Calculated properties

Within PBEsol, Pb1 Pt2 Sc1 in No. 63 is found to have an energy of formation of -0.76 eV per atom. Au7 Fe1 in No. 139 was studied in r2SCAN (remark: doubtful: it includes the strain energy of another functional's geometry), where its energy of formation equals 0.09 eV per atom. Within HSE06, Ni5AgIn9 in P31m is found to have an energy of formation of -0.21 eV per atom. Ti3Ir in P4/mmm was studied in r2SCAN, where its energy of formation equals -0.56 eV per atom.